{"compound": "bare C54-TiSi2(001)", "system": "Al atom (in C2H6AlCl; bonded to 2 C and Cl, and to 2 Si and 2 Ti of the surface) of reacted AlMe2Cl (inserted into a surface bond), coverage 0.64 per nm²", "method": "r2SCAN+rVV10", "remark": "the thin slab distorts; the surface is metastable, as it has a lower form; other products may be lower", "longest bond length Al-Ti (to the surface) [Å]": 2.91, "height above the adsorbate-free surface's top heavy atom [Å]": 1.4}